Calculations on an H atom (neighbours Ga at 1.57 Å (which has 3 O); nearest O at 2.26 and 2.42 Å) at an O vacancy holding one H (charge 0; as H on metal; the missing O was bonded to 2 Ga and 1 Zn; nearest metals Ga at 1.7 Å, Ga at 1.8 Å, Zn at 2.4 Å, Ga at 2.9 Å and Ga at 3.1 Å) in Ga-Zn-O in the amorphous phase (Ga:Zn at. ratio 5:1) with HSE06 on r2SCAN geometries (remark: not checked against measurements; a learned potential made the glass; this form is never the stable one in HSE06) yield a ¹H isotropic hyperfine coupling constant of 4 MHz, an A_min(¹H) (hyperfine principal value of smallest magnitude) of 2.0 MHz, a ¹H HFCC (intermediate-magnitude principal component) of 2.5 MHz and a principal value of A(¹H) with the largest magnitude of 7.5 MHz.

Calculations on a Cr interstitial in ZnSe with hybrid DFT (HSE06) (remark: a lower state may be missing; a further charge may be stable; this method missed its lab check) yield a most positive stable charge of 2 e and a lower limit of the stable charge states of 0.00 e.

Calculations on a Cl atom (in Cl2Si; bonded to Si; one of 2 alike) of reacted SiH2Cl2 (split into Cl2Si (on Co) and 2 × H (on Co)) on clean (0001) surface of cobalt (coverage 1.19 per nm²) with r2SCAN+rVV10 (remark: other products may be lower) yield a bond length d(Cl-Si) of 2.06 Å and a height z (z = 0 at the top heavy atom of the adsorbate-free surface) of 3.5 Å.

With DD-PBE0 on HSE06 geometries, we obtain for Hf on In's site next to a vacancy of Zn in InGaZnO4 in P2/m (Ga and Zn ordered in rows, charge 0, spin 1/2, on the In site with 6 O at a mean 2.19 Å, about C1 symmetry, nucleus: In with 6 O at 2.11 to 2.24 Å, 4.75 Å from the atom with the most spin) (remark: this charge is never the stable one) a local spin population from Voronoi analysis of 0.000 electrons.